DFT results

## AsGa4PSb2 [No. 82], +1% [100] uniaxial strain
r2SCAN results
lowest q = 0 optical phonon frequency ν_opt (minus sign if imaginary): 71.87 cm⁻¹

## ordered WS0.25Te1.75 [No. 156]
HSE06 results
remark: doubtful: it includes the strain energy of another functional's geometry
formation energy per atom: -0.15 eV per atom

## BaIn4La [No. 191]
PBEsol results
V/N: 29.9 Å3/atom

## Al2B2P3As [P3m1]
PET-OMat-S (machine-learned potential) results
B0: 96 GPa

## AsFrNa2S4 [No. 121]
SCAN results
V/N: 28.8 Å3/atom

## thortveitite-type Ge2O7Sc2, under biaxial strain of +1.5% in the (100) plane
HSE06+BSE results
ground-state direct-exciton binding energy: 0.910 eV
energy of the lowest optically active exciton: 5.379 eV
index of refraction n at a wavelength of 589 nm accounting for electron-hole attraction: 1.956
observed: unstrained Ge2O7Sc2 (C2/m): refractive index 1.847

## AuGeSr2 [No. 38]
HSE06 results
density of states within about 0.2 eV of the Fermi energy: 0.514 states/eV per atom
mean Fermi velocity ⟨vF⟩: 4.034 10⁵ m/s

## GeMgN2 [No. 122]
MS1 results
electron band mass: 0.24 m₀

## CuSe2Y [No. 166]
LDA results
electron band mass: 0.58 m₀

## Cu5Ir [No. 155]
PBEsol results
ρλ figure of merit for basal-plane transport: 12.36 10⁻¹⁶ Ω m²
bulk resistivity × MFP, c direction: 15.49 10⁻¹⁶ Ω m²
Hill-averaged Poisson ratio: 0.359
vL (polycrystal): 4.853 km/s
transverse elastic wave velocity in the polycrystal: 2.275 km/s
Debye temperature from elastic constants: 333.7 K

## CoIr5 [No. 123]
HSE06 results
magnetic moment: 0.41 Bohr magnetons per atom

## ordered Hf0.5Zr0.5O2 [No. 119]
PBEsol results
V/N: 14.1 Å3/atom

## CuAu-ordered InGaP2 [P-4m2]
DD-RSH-CAM results
calculated band gap: 1.75 eV
observed: Ga0.5In0.5P (alloy, F-43m): band gap 1.85 eV (direct)

## AsCsK2O4 [No. 121]
PBEsol results
formation energy per atom: -1.73 eV per atom

## CdP2Sn chalcopyrite
PBEsol results
B0: 65 GPa

## HgK2Se4Si [No. 121]
mBJ results
hole effective mass (harmonic mean over directions): 1.426 m₀

## Ag2BeSnTe4 [No. 82]
optB86b-vdW results
calculated band gap: 0.44 eV

## Ag2LaZn [No. 166]
r2SCAN results
B0: 66 GPa

## Mo3Se7TaTe [No. 156], pressure: 4.5 GPa
optB88-vdW results
V/N: 20.7 Å3/atom

## SrO2 [Cmcm], -3% uniaxial strain along [100]
r2SCAN results
first-shell O bond distance (max.): 1.498 Å
average lateral strain: 1.074 %

## GeInS3 [No. 162]
PET-MAD-S 1.6+D3(BJ) (machine-learned potential) results
lowest q = 0 optical phonon frequency ν_opt (minus sign if imaginary): 41.76 cm⁻¹
orientation-averaged phonon thermal conductivity at 300 K: 4.272 W/(m K)
lattice contribution to the thermal conductivity normal to the c axis at 300 K: 4.091 W/(m K)
κL along the c axis at 300 K: 4.633 W/(m K)
orientation-averaged phonon thermal conductivity at 300 K for isotopically pure material: 4.311 W/(m K)

## Co4Hf6MoW [No. 139]
PBEsol results
density of states within about 0.4 eV of the Fermi energy: 0.849 states/eV per atom
G_Hill: 60.69 GPa
aggregate Young's modulus Y (VRH): 163.4 GPa
single-crystal elastic constant C11: 276.8 GPa
single-crystal elastic constant C12: 148.7 GPa
single-crystal elastic constant C13: 115.1 GPa

## zinc-blende MgSe [F-43m], +2.25% biaxial strain in the (111) plane
PBEsol+D3 results
remark: without LO-TO splitting
highest-frequency Γ mode without LO–TO splitting: 278 cm⁻¹

## InLu5 [No. 123], lattice fixed to that of Y5In
HISS results
density of states within about 0.2 eV of the Fermi energy: 1.145 states/eV per atom